{"compound": "HCOOH* → COOH* + H* on Mo(321) precovered with 1.2 C6H6/nm²", "system": "1.67 nm² cell", "method": "harmonic transition-state theory on optB88-vdW//rev-vdW-DF2", "remark": "the same calculation in rev-vdW-DF2 missed its lab check on clean surfaces' barriers; any barrier to entering the layer is left out", "log10(reaction probability per collision from the gas) at 300 °C, site blocking by the layer ignored": 0.0}
{"compound": "(CH3)3CNH2(a) → CH3C(CH2)(CH3)NH2(a) + H(a) on Ir(111) precovered with 1.9 hexafluoroacetylacetonato ligands/nm²", "system": "1.61 nm² cell, hfac: hexafluoroacetylacetonate", "method": "harmonic transition-state theory on rev-vdW-DF2", "remark": "this method missed its lab check on clean surfaces' barriers; any barrier to entering the layer is left out; may be too fast, as any rise to the separated fragments isn't counted", "log10(reaction probability per collision from the gas) at 300 °C, site blocking by the layer ignored": 0.0}